DFT results

ordered Mg0.5Zn0.5O [No. 166] was studied in PBE, where its wavenumber of the lowest-lying optical phonon at the Brillouin zone centre (negative if imaginary) equals 151.6 cm-1 and its mean clamped-ion dielectric constant equals 4.066.

3R-MoSe2 [R3m] (-3% biaxial strain in the (0001) plane) was studied in PBE+D3(BJ), where its wavenumber of the lowest-lying optical phonon at the Brillouin zone centre (negative if imaginary) equals 170.3 cm-1.

Within RPBE, Bi2P2Se3 [No. 166] is found to have a wavenumber of the lowest-lying optical phonon at the Brillouin zone centre (negative if imaginary) of -39.68 cm-1.

alpha-Zr [No. 194] was studied in SevenNet-0 (machine-learned potential), where its wavenumber of the lowest-lying optical phonon at the Brillouin zone centre (negative if imaginary) equals 57.45 cm-1.

anatase-type SnO2 [No. 141] was studied in LDA, where its wavenumber of the lowest-lying optical phonon at the Brillouin zone centre (negative if imaginary) equals 148.7 cm-1 and its mean clamped-ion dielectric constant equals 4.064. As measured, SnO2 (P42/mnm) has an electronic permittivity of 4.1 (approximate value).

Zr2Ta [No. 156] was studied in EAM (force field), where its wavenumber of the lowest-lying optical phonon at the Brillouin zone centre (negative if imaginary) equals 50.62 cm-1.

TaW2 [No. 69] (+1.5% biaxial strain in the (001) plane, other dimensions held) was studied in SevenNet-0 (machine-learned potential), where its wavenumber of the lowest-lying optical phonon at the Brillouin zone centre (negative if imaginary) equals 57.28 cm-1.

Within PBEsol, 4H-GeC [No. 186] (-1% biaxial strain in the (0001) plane) is found to have a wavenumber of the lowest-lying optical phonon at the Brillouin zone centre (negative if imaginary) of 117.2 cm-1.

Within PBEsol, B32 LiGa is found to have a wavenumber of the lowest-lying optical phonon at the Brillouin zone centre (negative if imaginary) of 175.4 cm-1.

InGaAlSb3 [No. 156] was studied in LDA, where its wavenumber of the lowest-lying optical phonon at the Brillouin zone centre (negative if imaginary) equals 34.34 cm-1.

Within rigid-ion Morse (force field), Mg5Zn2O7 [No. 139] is found to have a wavenumber of the lowest-lying optical phonon at the Brillouin zone centre (negative if imaginary) of 90.24 cm-1.

CsGaOS [No. 25] was studied in MACE-MPA-0 (machine-learned potential), where its wavenumber of the lowest-lying optical phonon at the Brillouin zone centre (negative if imaginary) equals 28.41 cm-1.

HfTaC2 [No. 123] (on the lattice of TiTaC2) was studied in PET-MAD-S 1.6 (machine-learned potential), where its wavenumber of the lowest-lying optical phonon at the Brillouin zone centre (negative if imaginary) equals 145.1 cm-1.

LiNbS3 [No. 161] was studied in PBEsol, where its wavenumber of the lowest-lying optical phonon at the Brillouin zone centre (negative if imaginary) equals 36.16 cm-1.

Within EAM (force field), CuAl2 [No. 164] (remark: doubtful: it relaxed to a cell whose proportions differ from the given one's by over 8%) is found to have a wavenumber of the lowest-lying optical phonon at the Brillouin zone centre (negative if imaginary) of 104.1 cm-1.

Within MEAM (force field), L10 FePt [P4/mmm] (+1% biaxial strain in the (001) plane, other dimensions held) is found to have a wavenumber of the lowest-lying optical phonon at the Brillouin zone centre (negative if imaginary) of 167.4 cm-1.

Within LDA, LiInSe2 [No. 156] is found to have a wavenumber of the lowest-lying optical phonon at the Brillouin zone centre (negative if imaginary) of 36.64 cm-1.

Within EAM (force field), Co6PtPd [P4/mmm] is found to have a wavenumber of the lowest-lying optical phonon at the Brillouin zone centre (negative if imaginary) of 103.9 cm-1.

Within PBEsol, wurtzite HgSe [P63mc] is found to have a wavenumber of the lowest-lying optical phonon at the Brillouin zone centre (negative if imaginary) of 20.34 cm-1.

Within SevenNet-l3i5 (machine-learned potential), HgZnO2 [P3m1] is found to have a wavenumber of the lowest-lying optical phonon at the Brillouin zone centre (negative if imaginary) of 39.77 cm-1.

Within PBE, ordered Ge0.5Si0.5O2 [No. 65] (+1% biaxial strain in the (100) plane, other dimensions held) is found to have a wavenumber of the lowest-lying optical phonon at the Brillouin zone centre (negative if imaginary) of 190.3 cm-1 and a mean clamped-ion dielectric constant of 4.029.

ordered Si0.25Ge0.75 [No. 115] was studied in PBE, where its wavenumber of the lowest-lying optical phonon at the Brillouin zone centre (negative if imaginary) equals 84.67 cm-1.

Within PBE+D3(BJ), Sb2SSeTe [No. 160] is found to have a wavenumber of the lowest-lying optical phonon at the Brillouin zone centre (negative if imaginary) of 49.88 cm-1.

MgIn3 [No. 221] was studied in PET-OMAD-S (machine-learned potential), where its wavenumber of the lowest-lying optical phonon at the Brillouin zone centre (negative if imaginary) equals 63.54 cm-1.